First-principles data

r²SCAN predicts that a random alloy of Sr0.75Ba0.25Bi2Ta2O9 (I4/mmm) (remark: The cell didn't keep the structure that is given, since the atoms of one kind of site moved 0.44 Å together, so its values are those of a distorted form) has a volume of 13.9 Å³ per atom.
r²SCAN gives Bi2(SO4)3 (C2/c) a volume of 14.3 Å³ per atom.
r²SCAN gives a random solid solution of CuInxB1−xS2 (x = 0.375) (#122) a volume of 16.5 Å³ per atom.
r²SCAN+rVV10 predicts that La$_2$Fe$_3$ (P-3m1) has a volume of 22.8 Å³ per atom.